{"compound": "CdSbO2F", "space_group": "P21/m", "method": "HSE06+BSE", "refractive index at 589 nm including excitonic effects": 2.188}
{"compound": "Cs2TiI3Cl3", "space_group": "Fmm2", "method": "DFT-PBEsol", "V/N [Å³/atom]": 36.1}
{"compound": "SnWSe4", "space_group": "C2/m", "method": "DFT-HSE06", "computed VBM–CBM gap [eV]": 0.00}
{"compound": "InSiTe3", "space_group": "P-31m", "system": "sheared by +4.5% between the [11-20] and [1-100] axes", "method": "SevenNet-0+D3(BJ) (machine-learned potential)", "strain energy [meV/atom]": 2.160, "τ_shear [GPa]": 0.505}
{"compound": "NbW2O6", "space_group": "P4_2/mnm", "method": "r2SCAN+rVV10", "remark": "doubtful: it includes the strain energy of another functional's geometry", "formation enthalpy [eV atom⁻¹]": -2.25}
{"compound": "Lu5BiSe4", "space_group": "Immm", "method": "PET-OMat-S (machine-learned potential)", "remark": "without LO-TO splitting", "highest phonon wavenumber at q = 0 (without LO–TO splitting) [cm^-1]": 184}
{"compound": "inverse perovskite Ba3GeO", "space_group": "Pnma", "system": "sheared by +2.4% between the [001] and [100] axes", "method": "PET-OMAD-S (machine-learned potential)", "strain energy [meV/atom]": 1.258, "τ_shear [GPa]": 0.496}
{"compound": "TiCo3Pt5", "space_group": "Imm2", "method": "SevenNet-l3i5 (machine-learned potential)", "remark": "without LO-TO splitting", "highest phonon wavenumber at q = 0 (without LO–TO splitting) [cm^-1]": 236}
{"compound": "Sc4CoZnAlGa", "space_group": "R3m", "method": "DFT-PBEsol", "V/N [Å³/atom]": 17.5}
{"compound": "carbon disulfide (CS2)", "space_group": "P4_2/mnm", "method": "r2SCAN+D3(BJ)", "remark": "doubtful: two programs disagree under rVV10", "isotropic Poisson ratio (VRH)": 0.332}
{"compound": "Li2MgY3S6", "space_group": "C2/m", "system": "sheared by +1.5% between the [001] and [010] axes", "method": "DFT-r2SCAN", "near-Fermi-level density of states (DOS, window half-width ≈ 0.4 eV) [states/eV per atom]": 0.228, "strain energy [meV/atom]": 0.522, "τ_shear [GPa]": 0.559}
{"compound": "hexagonal Gd2O2S", "space_group": "P-3m1", "system": "+0.75% biaxial strain in the (11-20) plane", "method": "DFT-PBEsol", "net spin moment [μB/atom]": 2.80}
{"compound": "NbTiN", "space_group": "P4/nmm", "method": "DFT-PBEsol", "remark": "without LO-TO splitting", "highest phonon wavenumber at q = 0 (without LO–TO splitting) [cm^-1]": 611}
{"compound": "La4GeAsSe2", "space_group": "P2/m", "method": "PET-OMat-S (machine-learned potential)", "frequency of the lowest Γ-point optical mode (negative values denote imaginary frequencies) [cm^-1]": 73.50}
{"compound": "Mn2IrRu2PtAl2", "space_group": "P-4m2", "method": "DFT (LDA)", "remark": "doubtful: it includes the strain energy of another functional's geometry", "formation enthalpy [eV atom⁻¹]": -0.43}
{"compound": "TiZnGa", "space_group": "P6_3/mmc", "method": "DFT-PBEsol", "frequency of the lowest Γ-point optical mode (negative values denote imaginary frequencies) [cm^-1]": 57.48}
{"compound": "NiCu3Al3", "space_group": "R3m", "method": "DFT-r2SCAN", "near-Fermi-level density of states (DOS, window half-width ≈ 0.2 eV) [states/eV per atom]": 0.380}
{"compound": "CuNbSe3", "space_group": "C2/m", "method": "MACE-MPA-0 (machine-learned potential)", "frequency of the lowest Γ-point optical mode (negative values denote imaginary frequencies) [cm^-1]": -54.45}
{"compound": "NaGaPH", "space_group": "P6_3mc", "method": "vdW-DF-C09", "computed VBM–CBM gap [eV]": 1.88}
{"compound": "WIrCoCu", "space_group": "F-43m", "method": "RPA@PBEsol", "remark": "doubtful: it includes the strain energy of another functional's geometry", "formation enthalpy [eV atom⁻¹]": 0.08}
{"compound": "CuHgAlTe3", "space_group": "Cm", "method": "M06-SX", "computed smallest valence-to-conduction band gap at the same k-point [eV]": 1.286}
{"compound": "Zr4N2O5", "space_group": "I4cm", "system": "biaxial ε_∥ = -1%, (110) plane", "method": "DFT-r2SCAN", "remark": "without LO-TO splitting", "highest phonon wavenumber at q = 0 (without LO–TO splitting) [cm^-1]": 776}
{"compound": "Ti5In11", "space_group": "P4mm", "method": "DFT-r2SCAN", "near-Fermi-level density of states (DOS, window half-width ≈ 0.4 eV) [states/eV per atom]": 0.503}
{"compound": "Li2KAsI6", "space_group": "R-3", "method": "DFT (LDA)", "remark": "doubtful: it includes the strain energy of another functional's geometry", "formation enthalpy [eV atom⁻¹]": -1.16}
{"compound": "W2VSnS8", "space_group": "Imm2", "system": "biaxial ε_∥ = -1.5%, (010) plane", "method": "HSE06+D3(BJ)", "remark": "doubtful: the cells may be in different spin or electronic states, so their differences needn't come from the stated change", "net spin moment [μB/atom]": 0.10}
{"compound": "CGeSi3", "space_group": "Imm2", "method": "DFT-r2SCAN", "formation enthalpy [eV atom⁻¹]": 0.16}
{"compound": "Sr3Fe2O4I2", "space_group": "I4/mmm", "method": "DFT-PBEsol", "near-Fermi-level density of states (DOS, window half-width ≈ 0.4 eV) [states/eV per atom]": 0.385, "spin polarization near the Fermi level [%]": -70.82, "Hill-averaged shear modulus G_H [GPa]": 22.79, "VRH Young's modulus [GPa]": 54.73, "elastic modulus C11 [GPa]": 121.3, "elastic modulus C12 [GPa]": 32.25}
{"compound": "HfTe", "space_group": "P63/mmc", "method": "DFT-PBEsol", "remark": "doubtful", "⟨v_F⟩ [10⁵ m/s]": 3.816}
{"compound": "HfZr3S3Se5", "space_group": "Cm", "system": "at 2 GPa", "method": "HSE06+D3(BJ)", "computed VBM–CBM gap [eV]": 0.90}
{"compound": "Ca3Fe2O5Br2", "space_group": "I4/mmm", "method": "WC", "net spin moment [μB/atom]": 0.66}
{"compound": "Ga2Al4P3As3", "space_group": "Cm", "method": "DFT-HSE06", "remark": "doubtful: it includes the strain energy of another functional's geometry", "formation enthalpy [eV atom⁻¹]": -0.61}
{"compound": "PdPtSe4", "space_group": "Pca2_1", "method": "r2SCAN-L", "near-Fermi-level density of states (DOS, window half-width ≈ 0.4 eV) [states/eV per atom]": 0.648}